Simulation summary

compound  space group  case  theory  result
C6H11NO2  Pna21  at 8 GPa  r2SCAN+D3(BJ)  conduction-band effective mass 1.80 m0
MgHg2S3 (magnesium mercury sulfide)  Cc  -  PBEsol  formation energy -0.58 eV/atom